With rev-vdW-DF2, we obtain for the band of the Hf-O stretch of OH bonded to Hf (mixed with the bend of OH bonded to Hf; the 2nd highest in wavenumber of 3 such; one mode per cell) at the reacting site before the step Hf-O-H* + TiCl4 → Hf-O-TiCl3* + HCl (earlier: HfCl4 binds at O-H and loses Cl as HCl, then H2O replaces the grafted group's Cl with OH, releasing HCl (three times)) on α-cristobalite SiO2(101) with 4.9 single silanols per nm² (1.6 nm² cell) (remark: not checked against measurements; less sure, as it couples to atoms that were held) an infrared intensity per cell for polarization perpendicular to the surface of 0.7 km/mol.